| compound | space group | case | experiment | theory | remark | surface energy γ [J m⁻²] |
|---|---|---|---|---|---|---|
| indium aluminum antimonide (In2AlSb3) | I-4m2 | (100) slab, thickness t = 9.1 Å | - | PBE+D3(BJ) | doubtful: it includes the strain energy of another functional's geometry | 0.6 |
| 15R-ZnS | R3m | (11-20) surface, 3.8 Å film | - | PET-OMAD-S+D3(BJ) (machine-learned potential) | - | 0.7 |
| Pt-Pd compound Pt4Pd | C2/m | (100) slab, thickness t = 4.0 Å | - | PW91 | doubtful: it includes the strain energy of another functional's geometry | 2.0 |
| Bi4Te2Se | R-3m | (11-20) slab, thickness t = 4.4 Å | - | GGA-PBEsol | - | 0.4 |
| NiAl | R-3m | (11-20) surface, 4.1 Å film | - | LDA | doubtful: it includes the strain energy of another functional's geometry | 2.2 |
| AlIn2AsSb2 | P3m1 | (11-20) slab, thickness t = 6.7 Å | - | PET-OMAD-S (machine-learned potential) | - | 0.4 |
| wurtzite HgTe | P63mc | (10-10) slab, thickness t = 15.9 Å | - | CHGNet 0.3.0 (machine-learned potential) | - | 0.0 |
| fcc Co | - | (001) slab, thickness t = 19.4 Å | Co (Fm-3m): mean surface energy = 2.282 J/m² (high temperature, near melting point) | GGA-PBEsol | doubtful: it includes the strain energy of another functional's geometry | 3.0 |
| Sc2Sb2SeTe5 | Cm | (010) surface, 8.0 Å film | - | GGA-PBE | doubtful: it includes the strain energy of another functional's geometry | 0.4 |
| Ni-Ag-In compound NiAgIn4 | I422 | (100) slab, thickness t = 10.2 Å | - | SevenNet-0 (machine-learned potential) | - | 0.4 |
| NbW2Mo | Imm2 | (010) surface, 4.5 Å film | - | GGA-PBEsol | doubtful: it includes the strain energy of another functional's geometry | 3.1 |
| ordered Mg0.75Cd0.25 | P63/mmc | (10-11) slab, thickness t = 11.0 Å | - | CHGNet 0.3.0 (machine-learned potential) | - | 0.4 |
| Au | Im-3m | (111) slab, thickness t = 17.8 Å | Au (Fm-3m): mean surface energy = 1.4 J/m² (solid-vapor) | EAM (force field) | - | 1.1 |
| L11 PtCu | R-3m | (10-10) surface, 5.5 Å film | - | GGA-PBE | - | 1.8 |
| ordered Ga0.5Al0.5N | P4/mmm | (110) slab, thickness t = 8.3 Å | - | GGA-PBEsol | - | 1.2 |
| Ag2CdSn | P21/m | (010) surface, 4.8 Å film | - | PET-MAD-S 1.6 (machine-learned potential) | - | 0.6 |